Calculated properties

formula; symmetry; case; method; electronic density of states near the Fermi level (within about 0.4 eV) [states/eV per atom]
Sr2AlInSn3; C2/m, No. 12; (2+2) SL; DFT (PBEsol); 0.405